Simulation summary

We ran PBEsol+D3 on an ultrathin sheet of cadmium chloride (CdCl₂) (two monolayers stacked with a 180° twist, chlorine above chlorine) and found that its electron affinity χ is 4.3 eV. When the Mn-Fe-Ni compound MnFeNi (I4mm) is calculated with PBE (remark: not the ground state), the calculated Eg is 0.0 eV. When an ultrathin sheet of yttrium indium chloride (YInCl₂) (parallel-stacked bilayer, Cl on top of Cl) is calculated with LDA (remark: doubtful), the workfunction is 4.8 eV. We ran r2SCAN+D3(BJ) on rocksalt NaCl (Fm-3m) and found that its mh* (harmonic average over directions) is 1.295 m₀. We ran MACE-MPA-0 (machine-learned potential) on CuAu-ordered Al₀.₅Ga₀.₅As (P-4m2) and found that its volume per atom is 24 Å3/atom. We ran PBEsol on Pb₄GeCSn₂ (P-4m2) (superlattice with 3/3 periodicity) and found that its formation enthalpy is 0.7 eV per atom. When hexagonal close-packed Pt is calculated with PBEsol, the mass per unit volume is 21.50 g cm⁻³, the mean nearest-neighbour (NN) spacing is 2.724 Å, the a is 2.724 Å, the c is 4.691 Å and the average distance from Pt to its 12 nearest neighbors is 2.774 Å. Experimentally, Pt (cubic, Fm-3m) has a density of 21.5 g/cm³ (298 K). When ordered SnS₀.₅Te₀.₅ (Pm) is calculated with PBEsol (remark: doubtful: it includes the strain energy of another functional's geometry), the formation enthalpy is -0.3 eV per atom.